We ran r2SCAN + T-matrix and Boltzmann transport on oxygen at the arsenic position (OAs) in cubic GaAs (1×10²⁰ cm⁻³ defects in the -1 charge state, O displaced from the lattice site on relaxation, without phonon–carrier scattering) (remark: this method missed its lab check on dopants that give free carriers; rough, as a distortion around the defect is nearly unstable) and found that its LTC at room temperature with the defect modelled solely by its mass difference ΔM is 36.6 W/(m K).
We ran DFT-r2SCAN on an O atom (neighbours Zn at 1.98 Å (which has 4 O), Zn at 2.04 Å (3 O), In at 2.13 Å (4 O), In at 2.28 Å (5 O); 3.39 Å from the defect) at an O vacancy (charge +1; the missing O was bonded to 1 Ga and 2 Zn; nearest metals Ga at 1.6 Å, Zn at 1.9 Å, Ga at 3.0 Å, Zn at 3.2 Å and Ga at 3.7 Å) in amorphous InGaZnO4 of low density (5.53 g/cm³) (remark: not checked against measurements; a learned potential made the glass; this form is never the stable one in HSE06) and found that its contact hyperfine parameter for O-17 is -51.3 MHz, its smallest-magnitude principal component of the oxygen-17 hyperfine interaction is -41.1 MHz, its ¹⁷O hyperfine coupling Ayy (intermediate-magnitude principal value) is -41.3 MHz and its largest-magnitude principal value of the ¹⁷O hyperfine tensor is -71.4 MHz.
We ran harmonic transition-state theory on r2SCAN+rVV10//rev-vdW-DF2 on Mo(CH3)Cl3* → MoCl3* + CH3* on Mo(110) (remark: the same calculation in rev-vdW-DF2 missed its lab check on barriers; further bonds break past the saddle) and found that its log10 of the reverse reaction rate per site in s⁻¹ at unit coverages and 300 °C is 13.1.
We ran r2SCAN+rVV10 on P42/nmc tetragonal Hf0.75Zr0.25O2, La on 6.25% of cation sites, compensating O vacancies on 1.56% of O sites (fully relaxed, single Hf23Zr7La2O63 SQS) (remark: the tetragonal cell is distorted, and is tetragonal only on average; the atoms moved further after the cell was relaxed, which leaves some stress) and found that its effective CN of La is 7.8, its d_mean(La), bond length is 2.440 Å, its effective CN of Hf is 6.6, its d_mean(Hf), bond length is 2.132 Å, its effective CN of Zr is 6.9 and its d_mean(Zr), bond length is 2.157 Å.
We ran harmonic transition-state theory on rev-vdW-DF2 on the Langmuir–Hinshelwood reaction AlI3* + Ti(N(CH3)2)2Cl2* → AlClI3* + Ti(N(CH3)2)2Cl* on the Al-terminated (110) facet of γ-phase TiAl (remark: this method missed its lab check on barriers; a bond is so stretched that an adsorbate may be little more than its pieces; only an estimate, as no saddle converged; a reactant or product has no intact minimum) and found that its log10 of the reverse reaction rate per site in s⁻¹ at unit coverages and 300 °C is 1.0.
We ran DFT-r2SCAN on Pca2₁ HfO2 with 6.25% Gd on cation sites, compensated by vacancies on 1.56% of O sites ((111) film with εxx = εyy = +3% in the film plane, one quasirandom Hf30Gd2O63 supercell, monodomain, index 1 for the long axis, index 3 for the polarization direction relative to fluorite) (remark: not checked against measurements) and found that its elastic stiffness C11 is 83 GPa, its elastic stiffness C22 is 316 GPa, its elastic stiffness C33 is 318 GPa, its elastic stiffness C23 is 64 GPa, its elastic stiffness C13 is -23 GPa and its elastic stiffness C12 is 1 GPa.
We ran B3LYP-D4/C-PCM on HF-promoted Si–N hydrolysis of the silicon nitride model cluster Si(NHSiH3)3-NH2 in water (associative pathway, 3 additional explicit waters, etchant concentration 1 mol/L) (remark: this method missed its lab check; ωB97M-V's Si-N barriers are far below those from measured etch rates) and found that its Gibbs free energy increase at 25 °C between the two points that define the ωB97M-V barrier is 63.6 kJ mol⁻¹.
When the reaction O-H* + MoCl5 → O-MoCl4* + HCl at a full inhibitor layer of butylphosphonic acid (bound by BuPO3H2 + OH* → PC4H10O3* + H2O; 4.5 per nm²), less one molecule per cell, on hydroxylated monoclinic ZrO2(-111), with 4.5 bridging OH per nm² (1.33 nm² cell) is calculated with rev-vdW-DF2//r2SCAN+rVV10 (remark: not checked against measurements; a surface atom is drawn up, over an unknown barrier; other bonds change too; the reference layer relaxed to a lower form; the separated products may be too high), the ΔEr for non-interacting reactants going to non-interacting products is -0.81 eV.
We ran PBEsol + Boltzmann transport with a constant mean free path on fcc ScH2 (structure optimized with r2SCAN) (remark: the same calculation in r2SCAN missed its lab check) and found that its apparent carrier concentration from the magnitude of the mean Hall coefficient at 295 K is 22.2 ×10²² cm⁻³ and its carrier Hall mobility normalised to a mean free path of 1 nm at 295 K is 0.223 cm2/V·s.
When a recoiling C atom in SiC in F-43m (bonded to 4 Si, 184-atom cell at 0 K, kicked about 3° off [100], 52° from pointing at a bonded neighbour, on a line that passes 0.2 Å from the C atom 4.3 Å ahead) is calculated with RPBE molecular dynamics (remark: not checked against measurements), the Ed (any lasting lattice damage) is 16.4 eV.
When gaseous GeH2Br2 (name: dibromogermane) is calculated with binary-encounter-Bethe (BEB) theory on Hartree-Fock orbitals with an ωB97M-V threshold (remark: not checked against measurements), the total electron-impact ionization cross section at 100 eV is 10.9 Å², the total electron-impact ionization cross section at 200 eV is 8.09 Å², the total electron-impact ionization cross section at 500 eV is 4.49 Å² and the total electron-impact ionization cross section at 1000 eV is 2.66 Å².
We ran PBEsol ΔSCF on r2SCAN geometries on a germanium–carbon defect pair (GeSi–CSi) in beta-Si3N4 (charge -2, atom: C with 3 N at 1.48 to 1.51 Å and 1 Si at 1.94 Å, part of the defect) (remark: such values missed their lab check) and found that its C 1s XPS chemical shift vs. C on the Si site (q = 0) is -4.40 eV.